Task: estimate the HSE06 result for the Se-Bi pair (Se_Si–Bi_Si) in diamond cubic silicon (Fd3̄m, no. 227) (charge 0, spin 1/2, about C3v symmetry, nucleus: Si with 4 Si at 2.36 to 2.37 Å, 5.81 Å from the atom with the most spin, mean of 6 alike) (remark: probably depends on the cell's size; the isotropic part lacks core polarization).
Answer: smallest-magnitude principal value of the ²⁹Si hyperfine tensor -19.8 MHz, middle principal silicon-29 HFC value by magnitude -19.9 MHz and ²⁹Si A-tensor eigenvalue of greatest magnitude -21.2 MHz

Q: What does HSE06 give for the B-Al pair (B_Si–Al_Si) in 4H-silicon carbide (P6₃mc, no. 186) (4H polytype, charge -1, spin 1/2, on the hexagonal site of Si and the quasi-cubic site of Si, about Cs symmetry, nucleus: Si with 4 C at 1.85 to 1.90 Å, 1.86 Å from the atom with the most spin, mean of 2 alike) (remark: the isotropic part lacks core polarization)?
A: The smallest-magnitude principal value of the ²⁹Si hyperfine tensor is 27.3 MHz, the middle principal silicon-29 HFC value by magnitude is 27.8 MHz and the ²⁹Si A-tensor eigenvalue of greatest magnitude is 29.5 MHz.